Task: estimate the DFT (LDA) result for ZnGeN₂(112̄0) in No. 160 (4.8 Å film).
Answer: electron affinity 5.32 eV

Task: estimate the DFT (LDA) result for TiSiO₄(1 0 0) in No. 65 (15.6 Å film).
Answer: electron affinity 6.98 eV

Task: estimate the DFT-PBEsol result for a sheet of Al2SeS (remark: doubtful).
Answer: electron affinity 4.10 eV

Q: What does DFT-PBE give for the (110) surface of BaSrO2 in P4/mmm (10.9 Å film)?
A: The electron affinity is 1.11 eV.

Q: What does SCAN give for the (010) surface of Sc3InN4 in P21/m (6.5 Å film)?
A: The electron affinity is 3.15 eV.

Q: What does PBE+D3 give for ordered In₀.₅Ga₀.₅As₀.₅Sb₀.₅(112̄0) in No. 156 (8.6 Å film)?
A: The electron affinity is 3.84 eV.

Task: estimate the DFT-PBE result for the (001) surface of CsAlBr4 in Pnma (10.3 Å film).
Answer: electron affinity 2.67 eV

Q: What does PBE+D3 give for a two-dimensional structure of AgCuF₄ in No. 14 (1 layer)?
A: The electron affinity is 7.40 eV.

Q: What does DFT-r2SCAN give for a two-dimensional structure of MoSeTe in No. 186 (3 layers) (remark: doubtful)?
A: The electron affinity is 5.49 eV.

As measured, HfO2 (phase not stated) has an electron affinity of 2.7 eV.
Q: What does SCAN give for HfO₂(1 0 0) in No. 137 (9.0 Å film)?
A: The electron affinity is 1.81 eV.

Task: estimate the HSE06@PBE result for a sheet of WSSe in Cm (1 layer).
Answer: electron affinity 3.29 eV

Q: What does PW91 give for Si₃Ge₂Sn(0 1 0) in No. 44 (8.1 Å film, hydrogen-capped)?
A: The electron affinity is 3.59 eV.

Task: estimate the r2SCAN+rVV10 result for a sheet of CrBr3 in R-3 (2 layers).
Answer: electron affinity 4.86 eV

Q: What does DFT-r2SCAN give for zinc-blende AlP(1 1 0) (5.8 Å film)?
A: The electron affinity is 5.05 eV.

Q: What does HSE06@PBE give for the (11-20) surface of Ga2AlPAs2 in P3m1 (4.0 Å film)?
A: The electron affinity is 3.41 eV.

Q: What does DFT (LDA) give for the (100) surface of KLaTiO4 in P4/nmm (9.5 Å film)?
A: The electron affinity is 2.34 eV.